{"formula": "clean (110)-oriented RuAl surface", "case": "surface Ru atom (bonded to 6 Al and 4 Ru, and to C of the adsorbate; 0.1 Å above the adsorbate-free surface's top heavy atom) beside reacted GaMe3 (split into CH3Ga (on Ru), CH3 (on Ru) and CH3 (on Al and Ru)), surface coverage 1.00 nm⁻²", "xc": "RPBE ΔSCF on r2SCAN+rVV10 geometries", "remark": "its lab check passed, but had no case like this; other products may be lower", "core-level Ru 3d5/2 binding-energy shift (relative to the substrate's own line) [eV]": 0.11}